Crystal	Space group	Method	Result
barium arsenide Ba4As	Cm	r2SCAN+rVV10	ΔH_f -0.64 eV atom⁻¹
Na5CoO2(CO3)	P2	r2SCAN+U	electron effective mass 1.10 m₀
strontium hafnium sulfide SrHfS3	P21/m	r2SCAN	computed min. direct gap (incl. SOC) 1.52 eV
chromium cobalt hydride CrCoH	Pmma	r2SCAN	imaginary part of the interband dielectric function at 0.5 eV 39; imaginary part of the interband dielectric function at 0.75 eV 37; imaginary part of the interband dielectric function at 1 eV 35; imaginary part of the interband dielectric function at 1.25 eV 35; imaginary part of the interband dielectric function at 1.5 eV 35; imaginary part of the interband dielectric function at 2 eV 34
copper aluminum telluride CuAl5Te8	F-43m	r2SCAN+rVV10	average QTAIM charge of Cu 0.24 e; average QTAIM charge of Al 1.96 e; average QTAIM charge of Te -1.25 e
lanthanum scandium oxide LaScO3	I4/mcm	r2SCAN shifted to the HSE06 gap	threshold energy for direct absorption of 1 per micrometer 5.51 eV; computed onset energy in excess of the band gap E_g 0.82 eV; threshold energy for direct absorption of 10 per micrometer 5.76 eV; α_dir(589 nm) 0.00 per μm; limiting efficiency of a 0.5-micrometre-thick solar cell based on the direct absorption spectrum 0.0 %
SrCaFe2O5	Pna21	r2SCAN+U	unsigned quadrupole coupling constant (QCC) of Ca 2.55 MHz; highest Ca NQR frequency 0.544 MHz
Ca-Pd-Au compound Ca2Pd2Au	C2/c	r2SCAN	unsigned quadrupole coupling constant (QCC) of Pd 204 MHz; highest Pd NQR frequency 57.6 MHz